PBEsol gives a (10-10)-oriented surface of zinc telluride ZnTe in P6_3mc (3.7 Å thick) an E_surf of 0.3 J/m^2. Experimentally, ZnTe (F-43m) has a surface energy of 0.56 J/m² ((110) face, fracture energy, fracture experiments).

LDA gives a (010)-oriented surface of titanium vanadium oxide TiVO4 in Cmmm (13.2 Å thick) (remark: doubtful: it includes the strain energy of another functional's geometry) an E_surf of 0.7 J/m^2.

EAM (force field) predicts that the (11-20) surface of CoFe in R-3m (3.7 Å film) has an E_surf of 2.0 J/m^2.

MACE-MPA-0 (machine-learned potential) predicts that a (100)-oriented surface of calcium copper silicide CaCu2Si2 in I4/mmm (8.1 Å thick) has an E_surf of 1.1 J/m^2.